DFT results

Br-terminated Si(100)-(2×1), one Br per dimer atom, etch step (*Si)2SiBr2 + Br2(g) → (*Si)SiBr3 + *SiBr (Br2 breaking the Si-Si back bond; once the site has reacted with 1 Br2), periodic surface cell, 1.18 nm² in area | HSE06-D3(BJ)//r²SCAN+rVV10 with a ωB97M-V cluster correction (remark: not checked against measurements; a ligand bridges two atoms, which the equation doesn't show; includes the strain of a crowded layer; one ligand starts as a bridge to another atom; other bonds change too) | E(product) − E(separated reactants) -1.56 eV
alpha-alumina (R$\bar{3}$c), Fe interstitial (Fe$_{\mathrm{i}}$), lowest-energy configuration for each charge state | DD-r²SCAN (remark: the supercell may bias an open shell's anisotropy; not checked against measurements) | lowest eigenvalue of the elastic dipole tensor in charge state +1, with the Fermi level at the VBM (positive for lattice expansion) 13.9 eV | P$_{2}$ (principal elastic dipole components ordered P$_{1}$ ≤ P$_{2}$ ≤ P$_{3}$, positive = expansive), q = +1, E$_{F}$ = E$_{VBM}$ 13.9 eV | highest principal component of the elastic dipole tensor, P$_{max}$ (charge state +1, Fermi level at the valence band maximum, positive for expansion of the host) 29.6 eV
Ti(N(CH3)2)3Cp adsorbed on Si-terminated C54-TiSi2(111) precovered with 8.8 Cl per nm², slab area 1.82 × 10⁻¹⁴ cm² per cell | RPBE//rev-vdW-DF2 (remark: the same calculation in rev-vdW-DF2 missed its lab check on clean surfaces; may include a further rebuilding of the surface) | formation energy referenced to the free CpTi(N(CH$_{3}$)$_{2}$)3 molecule 0.37 eV
β-Si$_{3}$N$_{4}$(0001) surface with 6.0 NH$_{2}$/nm² and 6.0 NH/nm², reaction N-AlMe(NH2)* + NH3 → N-Al(NH2)2* + CH4 (co-reactant's ligand exchange; following N-H* + AlMe3 → N-AlMe2* + CH4 and then N-AlMe2* + NH3 → N-AlMe(NH2)* + CH4; the grafted Al is bonded to one N and two NH2 of the surface), simulation box cross-sectional area: 1.50 nm2 | transition-state theory on rev-vdW-DF2//r²SCAN+rVV10 (remark: r2SCAN+rVV10 missed its lab check on barriers) | log10 of the rate constant (s⁻¹) for reaction from the adsorbed state at 300 °C -0.7 | log10 of the rate constant (s⁻¹) for reaction from the adsorbed state at 400 °C 1.1
cobalt interstitial in amorphous Zr$_{2}$Al$_{2}$O$_{7}$, q = +1, midgap Fermi level, mean over the most stable site in each supercell | r2SCAN (remark: not checked against measurements; a learned potential made the glass) | E$_{sol}$ vs. bulk Co 1.00 eV | E$_{sol}$ vs. isolated Co atom -3.62 eV
amorphous Al2O3 between TaN(001) electrodes, O atom (bonded to 3 Al at 1.80 to 1.90 Å; 3.8 Å into the amorphous Al2O3 from the electrode's outer plane) in a stack | LAK ΔSCF on r²SCAN geometries (remark: atoms' shifts narrowly missed their lab check; one small model of the interface; the stack has a lower, rebuilt form; the shift's zero is unsure by a few tenths of an eV) | O 1s BE shift (reference: mean peak position in amorphous Al$_{2}$O$_{3}$, 3–5.5 Å from the metal) -0.63 eV
Cl on O's site in amorphous Ga-Zn oxide (Ga:Zn = 1:5), at an O site originally bonded to Zn at 1.82 Å, Zn at 2.05 Å, Zn at 2.12 Å, Zn at 2.18 Å | DD-PBE0 (remark: a learned potential made the glass; not checked against measurements; one site in one model; one of its charges may have a lower form; includes a lasting rearrangement of the glass) | transition level ε(+/−) measured down from the CBM -0.26 eV
O substituting for N at the Σ3 (111)[1-10] symmetric tilt grain boundary in rock-salt TiN, most stable solute configuration, Γ = 1/0.70 atoms/nm² | r2SCAN | shortest O-Ti distance from the solute 2.17 Å | shortest O-N distance from the solute 2.59 Å | QTAIM charge of the O solute -1.44 e | V$_{Vor}$(O solute) 10.3 Å³